At the r2SCAN level, YScAg4 (C2/m) shows a bulk modulus of 89 GPa.
At the r2SCAN level, CoSnAs (Pmn21, #31) shows a states at the Fermi level of 0.58 per eV per atom.
At the r2SCAN level, NbNiSn (P63/mmc, #194) shows a quadrupole coupling size (Ni) of 15.7 MHz, a highest NQR line (Ni) of 7.87 MHz, a field gradient Vzz (Sn) of 13.1 ×10²¹ V/m² and a field gradient's asymmetry (Sn) of 0.00.
According to r2SCAN, D022 NbNi3 has an absorption of a small sphere in water (400 to 700 nm) of 7.1 μm²/μm³ and an absorption of a small sphere in water (700 to 1350 nm) of 2.8 μm²/μm³.
At the r2SCAN level, Ba2AgAu6Sn (C2/m, #12) shows a field gradient Vzz (Ba) of 2.01 ×10²¹ V/m², a field gradient's asymmetry (Ba) of 0.34, a quadrupole coupling size (Ba) of 11.5 MHz, a highest NQR line (Ba) of 5.85 MHz, a field gradient Vzz (Ag) of -12.1 ×10²¹ V/m² and a field gradient's asymmetry (Ag) of 0.15.
According to r2SCAN, Li2Ta2O3F6 (P3121, #152) has an electron mass (in the ab plane) of 1.6 m_e.
At the r²SCAN+U level, RaSrCuO3 (C2/m, #12) shows a largest spin moment within a sphere of 0.51 μB.
At the r2SCAN level, Nd3Ir4Ge13 (Pm-3n) shows a nearest neighbours (Ir–Ge) of 2.51 Å, a nearest neighbours (Ge–Ge) of 2.63 Å and a nearest neighbours (Nd–Ge) of 3.19 Å.